Simulation summary

isolated slab with 4 metal-atom layers built from bulk non-polar Pbcn HfO₂ in the (110) orientation, indices defined for lattice constants 4.9, 5.7, 5.2 Å, nothing adsorbed
functional: HSE06 on r2SCAN+rVV10 geometries
remark: this method missed its lab check; the k-mesh can miss a band edge
ionisation energy (from the bulk band edge, mean of both faces): 7.76 eV

a free-standing (100) film of 6 cation layers cut from antipolar orthorhombic (Pbca) Hf0.5Zr0.5O2, indexed on a 10.0 × 5.2 × 5.1 Å cell, Hf and Zr in alternate planes, at -3% biaxial strain, bare
functional: r2SCAN+rVV10
remark: the same calculation in HSE06 missed its lab check; it may have no barrier to the lower form; only metastable; the k-mesh can miss a band edge
ionisation energy (from the bulk band edge, mean of both faces): 8.12 eV